GaSb at +2% strain
functional: golden rule with model ε(q) on k·p from HSE with spin-orbit coupling, exact exchange interpolated by composition
log10(direct Auger coefficient Cp): -27.78 cm⁶/s

orthorhombic Hf2ON2 (Iba2)
functional: r2SCAN
mass per unit volume: 10.48 g/cm³
decomposition energy (negative if stable): -19 meV atom⁻¹

CuFeInO4 (Cm)
functional: r2SCAN+U
mass per unit volume: 6.04 g/cm³
decomposition energy (negative if stable): 86 meV atom⁻¹

NC–Si(NH)–O–Si–Br dimers at −1% strain
functional: VASP (PBE, half hole)
N 1s chemical shift: -0.71 eV
shift in 2p binding energy of the Si atom on the left: 1.56 eV
Si(2p) core-electron binding energy shift at the right atom: 1.54 eV

crystal of MoSe2 grown at anion share 0.85 and a temperature of 1100 °C, with niobium doping of 10^20.46 per cm³
functional: our DFT code (r2SCAN)
remark: an upper limit
log10 of the compensating charge concentration in cm⁻³: 12

trigonal Si3BC3P (P3m1), (10-12) face
functional: r2SCAN
remark: may be polar
surface energy σ: 2.94 J m-2

tetragonal LiCdPO4 (I-4)
functional: r2SCAN+rVV10
calculated minimum direct band gap: 4.29 eV

strained hexagonal BN (ε = (+1, 0)%) with C impurities at (0,0), (1,-1) and (1,0) on the boron sublattice and at (0,-1), (1,-1) and (1,1) on the nitrogen sublattice
functional: r2SCAN Berry phase and orbital centroids
Stark dipole Δμ: 16.4 D

U2PtC2 (I4/mmm)
functional: r2SCAN
ΔHf: -0.49 eV/atom

rhombohedral Ti2B2C (R-3m)
functional: PBEsol
mass per unit volume: 4.77 g/cm³
total DOS at the Fermi energy: 0.10 per eV per atom

orthorhombic RbCeO2(OH) (Pmma)
functional: r2SCAN+rVV10
magnetic moment per atom: 0.00 μB per atom

cubic LiBa2TcO6 (lithium barium technetium oxide) (Fm-3m), (1 1 1) face, against: water
functional: r2SCAN+rVV10
ionisation potential (IP) with the slab's exchange-correlation functional: 4.80 eV
electron affinity χ at the slab's level of theory: 3.39 eV

ZnTe doped to 10^17 atoms/cm³ with phosphorus and to 10^17.5 atoms/cm³ with sulfur (grown at 900 °C, anion share 0.1)
functional: VASP (PBEsol)
remark: in holes, at the solubility limit
log10 of the doping limit in cm⁻³: 20.31

monoclinic CaPbHg6Cl18 (calcium lead mercury chloride) (C2)
functional: HSE06+D3
mass per unit volume: 4.79 g/cm³

orthorhombic NaBa2VO5 (sodium barium vanadium oxide) (Pnma), O_i
functional: r2SCAN
binding energy Eb of one inserted O atom: 0.23 eV
relaxation volume Ω_rel of an interstitial oxygen atom: 44.7 Å^3
change in total cell magnetisation on addition of one oxygen atom: 0.00 μ_B

tetragonal Er2Cu4P5 (erbium copper phosphide) (I4/mmm), (1 1 6) face
functional: RPBE
dissociation barrier of adsorbed NH3 (RPBE): 1.19 eV
RPBE energy barrier for dissociative chemisorption of NH3(g): 0.34 eV
E_ads(dissociated NH3, adjacent fragments, RPBE): -0.28 eV
NH3 dissociation TS energy (RPBE): 0.34 eV
RPBE molecular adsorption energy of NH3: -0.86 eV

(dimethylamino)trimethylgermane at 130 °C
functional: our DFT code (PBE-D3)
energy of the transition state on the oxide: 0.00 eV
oxide-surface reaction energy: -0.55 eV
log10 of the oxide selectivity: 9.36
log₁₀ of the coated fraction of the slower-reacting surface: -8.87

tetragonal LaCuC (lanthanum copper carbide) (P4_2/mmc), compare: mixture
functional: PBE against the same mixture
PBE energy relative to the mixture of competing phases: 152 meV atom⁻¹

orthorhombic Th2RuPdPb intermetallic (Pmc2_1)
functional: PBEsol
mass per unit volume: 12.71 g/cm³
total DOS at the Fermi energy: 0.64 per eV per atom

orthorhombic LuCo2SiC (Cmcm)
functional: r2SCAN
volume per atom: 12.4 Å³ per atom

RhB3S3 (Cm)
functional: r2SCAN
volume per atom: 12.2 Å³ per atom

LaWN3 (R3c), O on N's site
functional: r2SCAN, against HSE06's band edges
defect donor level below the conduction band edge: 0.31 eV
acceptor ionisation energy (EA − EV): 1.71 eV
deepest defect energy level (above the VBM or below the CBM, whichever is closer): 0.31 eV

Pt(111)-supported Ag3Au at 400 °C under a pressure of 10000 Pa
functional: RPBE
minimum exchange energy with the second layer: 0.33 eV
O + H barrier height: 0.80 eV
forward activation energy of the OH + H step: 0.41 eV

cubic CaPd3 intermetallic (Pm-3m)
functional: PBE
volume per atom: 17.6 Å³ per atom